{"formula": "tetragonal Rb2PBr5", "sg": "I4mm, No. 107", "xc": "DFT (PBEsol)", "second-order elastic constant C33 [GPa]": 18.23, "second-order elastic constant C44 [GPa]": 8.23, "isotropic Poisson ratio (VRH)": 0.260, "longitudinal wave velocity of the polycrystalline aggregate [km/s]": 2.371, "transverse wave speed c_T in a polycrystalline solid [km/s]": 1.350, "θ_D from the mean sound velocity [K]": 137.3}
{"formula": "TlCu3Se2", "sg": "C2/m", "xc": "r2SCAN meta-GGA", "unit-cell edge length a [angstrom]": 14.90, "lattice parameter b [angstrom]": 3.912, "c-axis length [angstrom]": 8.643, "ρ_calc [g/cc]": 7.775, "average nearest-neighbor distance ⟨d_NN⟩ [angstrom]": 2.550, "β (conventional cell) [deg]": 110.3}
{"formula": "InAl4P5", "sg": "Imm2", "case": "+6.75% shear strain between [100] and [001]", "xc": "evGW@r²SCAN", "calculated band gap [eV]": 2.01}
{"formula": "tetragonal PdAu3", "sg": "I4/mmm, No. 139", "xc": "HSE06 hybrid DFT", "lowest ω_opt(Γ) (< 0 if imaginary) [cm⁻¹]": 87.07}
{"formula": "orthorhombic ordered YGa1.5Al1.5", "sg": "Pmmm, No. 47", "xc": "MACE-MPA-0 (machine-learned potential)", "volume [Å³/atom]": 19.4}
{"formula": "orthorhombic ordered CdS0.4Te0.6", "sg": "Imm2, No. 44", "xc": "r²SCAN+D3(BJ)+SOC", "calculated band gap [eV]": 0.68}
{"formula": "tetragonal YNiHgGe2", "sg": "I-4m2, No. 119", "case": "(001) in-plane biaxial strain of +2.25%", "xc": "r2SCAN meta-GGA", "unit-cell edge length a [angstrom]": 4.231, "c-axis length [angstrom]": 10.61, "ρ_calc [g/cc]": 8.631, "average nearest-neighbor distance ⟨d_NN⟩ [angstrom]": 2.637, "shortest Hg nearest-neighbour distance [angstrom]": 2.561, "maximum first-shell Hg–neighbour separation r_max [angstrom]": 2.561}
{"formula": "tetragonal CuPS3", "sg": "P42/mnm, No. 136", "case": "8 GPa", "xc": "DFT (PBEsol)", "volume [Å³/atom]": 16.8}
{"formula": "Y2RuSi", "sg": "Amm2", "xc": "rev-vdW-DF2", "volume [Å³/atom]": 21.6}
{"formula": "hexagonal Sn5Si", "sg": "P-62m, No. 189", "xc": "DFT (PBEsol)", "heat of formation [eV atom⁻¹]": 0.15}
{"formula": "tetragonal Er2BiO2", "sg": "I4/mmm, No. 139", "case": "lattice parameters set to La2BiO2 values", "xc": "r2SCAN meta-GGA", "density of states within about 0.2 eV of the Fermi energy [states/eV per atom]": 2.182, "spin polarization near the Fermi level [%]": -90.89, "maximum local spin moment [μ_B]": 2.713}
{"formula": "rhombohedral SnSTe", "sg": "R-3m, No. 166", "xc": "r²SCAN+D3(BJ)", "calculated band gap [eV]": 0.00}
{"formula": "hexagonal La3AgAl3Ge2", "sg": "P-62m, No. 189", "xc": "r2SCAN meta-GGA", "phonon-limited basal-plane resistivity at 300 K [μΩ-cm]": 146.3, "c-axis resistivity due to electron-phonon scattering at 300 K [μΩ-cm]": 222.2, "electron-phonon coupling constant λ": 1.061, "electron mean free path at 300 K [nm]": 2.090}
{"formula": "monoclinic K2NaInI4", "sg": "P2/m, No. 10", "xc": "HSE06 hybrid DFT", "calculated band gap [eV]": 3.48}
{"formula": "monoclinic Sr2CrNbO6", "sg": "C2/m, No. 12", "case": "uniaxial strain ∥ [010]: +1%", "xc": "r²SCAN+rVV10", "remark": "not the ground state", "maximum local spin moment [μ_B]": 2.486}
{"formula": "orthorhombic AgAlSTe", "sg": "I212121, No. 24", "xc": "r2SCAN meta-GGA", "heat of formation [eV atom⁻¹]": -0.65}